formula & space group & theory & remark & theoretical optical absorption onset relative to E$_{g}$ [eV] & direct absorption edge (α = 10 μm⁻¹) [eV] & linear absorption coefficient (direct transitions, 589 nm) [per μm] & maximum theoretical PV efficiency for a 0.5-micrometer-thick absorber (direct absorption only) [%] \\
\hline
Na2Ag2NpS4 & C2/m & r2SCAN shifted to the HSE06 gap & - & 0.32 & 2.75 & 0.00 & 14.2 \\
Cu2MgO4 & Pbcm & r2SCAN shifted to the HSE06 gap & - & 0.18 & 2.39 & 0.93 & 18.6 \\
Cs$_{2}$PbZn$_{2}$Te$_{4}$ & C2/m & r2SCAN+rVV10 shifted to the HSE06 gap & - & 0.78 & 3.03 & 0.64 & 13.1 \\
Rb3KNp2Te6 & C2/m & r2SCAN+rVV10 shifted to the HSE06 gap & - & 0.20 & 1.86 & 11 & 26.5 \\
Rb2CaEuP2 & P-4m2 & r2SCAN+rVV10 shifted to the HSE06 gap & - & 0.15 & 2.01 & 14 & 26.7 \\
CaLaCrWO$_{6}$ & Pc & r2SCAN+U shifted to the HSE06 gap & - & 0.26 & 1.75 & 1.2 & 20.5 \\
SnSeS & P63mc & r2SCAN+rVV10 shifted to the HSE06 gap & - & 0.74 & 2.56 & 0.68 & 13.3 \\
Tl$_{2}$PbHgBr$_{4}$ & C2/m & r2SCAN+rVV10 shifted to the HSE06 gap & - & 0.55 & 3.31 & 0.00 & 5.8 \\
Cs4RuO4 & C2/m & r2SCAN+rVV10 shifted to the HSE06 gap & - & 0.09 & 2.81 & 1.2 & 8.2 \\
KWCl$_{6}$ (potassium hexachlorotungstate(V)) & C2/c & r2SCAN+U+rVV10 shifted to the HSE06 gap & - & 0.12 & 2.39 & 0.57 & 18.4 \\
CaLaAgS$_{3}$ & Pnma & r2SCAN shifted to the HSE06 gap & - & 0.20 & 3.43 & 0.00 & 6.6 \\
Li$_{2}$CePuS$_{4}$ & P2/m & r2SCAN shifted to the HSE06 gap & - & 0.03 & 2.08 & 14 & 21.8 \\
K$_{2}$CeHo$_{2}$S$_{6}$ & C2/m & r2SCAN+rVV10 shifted to the HSE06 gap & 4f levels left out & 0.17 & 2.86 & 0.00 & 8.7 \\
ZrSe$_{3}$ (zirconium triselenide) & Cmcm & r2SCAN+rVV10 shifted to the HSE06 gap & - & 0.67 & 2.00 & 15 & 17.6 \\
DyH$_{2}$Br & R$\bar{3}$m & r2SCAN+rVV10 shifted to the HSE06 gap & 4f levels left out & 0.32 & 2.71 & 0.00 & 7.4 \\
ZrSiTe4 & Cmc21 & r2SCAN+rVV10 shifted to the HSE06 gap & - & 0.39 & 1.61 & 18 & 20.0 \\